According to HSE06 hybrid DFT, CoSb$_2$O$_4$ (P4$_2$/mbc) has a net magnetic moment of 0.4 μB per atom.

According to r2SCAN+rVV10, Sc$_2$Sn$_3$N$_4$ (P2$_1$/m) has a net magnetic moment of 0.0 μB per atom.

At the r2SCAN meta-GGA level, Ca$_2$ZrO$_3$ (P4/mmm) shows a net magnetic moment of 0.0 μB per atom.

According to r2SCAN+U+rVV10, SnMo$_2$O$_6$ (P2$_1$/c) (remark: the magnetic order is undecided) has a net magnetic moment of 0.4 μB per atom.

At the HSE06+D3 level, PtWCl$_6$ (C2/m) shows a net magnetic moment of 0.0 μB per atom.

At the r2SCAN meta-GGA level, Y$_2$Mn$_4$GaGe$_3$ (Amm2) shows a net magnetic moment of 0.0 μB per atom.

According to r2SCAN+U, HgNi$_3$O$_4$ (Pmmm) has a net magnetic moment of 0.0 μB per atom.

According to r2SCAN+U, monoclinic wolframite-type copper tungstate has a net magnetic moment of 0.0 μB per atom.

At the r2SCAN+U level, CdGe$_5$Mo$_2$O$_{12}$ (P312) shows a net magnetic moment of 0.0 μB per atom.

According to r2SCAN meta-GGA, SrNbO$_2$ (R$\bar{3}$) has a net magnetic moment of 0.1 μB per atom.

At the r2SCAN+rVV10 level, LuVBi$_2$ (P$\bar{3}$m1) (remark: the magnetic order is undecided) shows a net magnetic moment of 0.0 μB per atom.

At the r2SCAN meta-GGA level, Ga$_2$GeO$_5$ (R$\bar{3}$m) shows a net magnetic moment of 0.0 μB per atom.

According to r2SCAN meta-GGA, PtInSi$_2$ (P2$_1$/m) has a net magnetic moment of 0.0 μB per atom.

At the r2SCAN+rVV10 level, BiIn$_3$Te$_6$ (P$\bar{3}$1c) shows a net magnetic moment of 0.0 μB per atom.

According to r2SCAN meta-GGA, Ta$_2$Fe$_3$Ga (R$\bar{3}$m) has a net magnetic moment of 0.0 μB per atom.

At the r2SCAN+rVV10 level, tin disulfide (P6$_3$/mmc) shows a net magnetic moment of 0.0 μB per atom.

At the r2SCAN+rVV10 level, chromium sulfide chloride (I4$_1$/a) shows a net magnetic moment of 1.0 μB per atom.

According to r2SCAN meta-GGA, Y$_3$InN$_4$ (P2/m) has a net magnetic moment of 0.0 μB per atom.

At the r2SCAN meta-GGA level, CuMgAuO$_2$ (Amm2) (remark: the magnetic order is undecided) shows a net magnetic moment of 0.0 μB per atom.

According to r2SCAN meta-GGA, ScNi2Si2 (I4/mmm) has a net magnetic moment of 0.0 μB per atom.

According to r2SCAN meta-GGA, LiCaP (P$\bar{6}$2m) has a net magnetic moment of 0.0 μB per atom.

According to r2SCAN meta-GGA, Mn$_2$Ni$_2$GeTe (I$\bar{4}$2d) has a net magnetic moment of 1.3 μB per atom.

At the r2SCAN+rVV10 level, GaGeBi$_2$ (Pm) shows a net magnetic moment of 0.0 μB per atom.

At the r2SCAN meta-GGA level, Ti2Zn3Si (P63/mmc) shows a net magnetic moment of 0.0 μB per atom.

According to r2SCAN meta-GGA, Sc$_2$Mo$_3$Mn$_4$Ga$_3$C$_6$ (P$\bar{6}$2m) has a net magnetic moment of 0.0 μB per atom.

According to r2SCAN+rVV10, SrSn2Se5 (Pna21) has a net magnetic moment of 0.0 μB per atom.

At the r2SCAN meta-GGA level, Co$_7$Ni (Fm$\bar{3}$m) shows a net magnetic moment of 1.7 μB per atom.

According to HSE06 hybrid DFT, NaInS$_2$ (P$\bar{4}$m2) has a net magnetic moment of 0.0 μB per atom.

At the r2SCAN meta-GGA level, Fe2Co2B (Pmma) shows a net magnetic moment of 1.7 μB per atom.

According to r2SCAN meta-GGA, palladium aluminate (P2$_1$/c) has a net magnetic moment of 0.0 μB per atom.

At the r2SCAN+rVV10 level, K$_4$Ag$_{18}$Te$_{11}$ (Fm$\bar{3}$m) shows a net magnetic moment of 0.0 μB per atom.

According to r2SCAN+rVV10, Sr$_4$BiSbTe (I2$_1$2$_1$2$_1$) has a net magnetic moment of 0.0 μB per atom.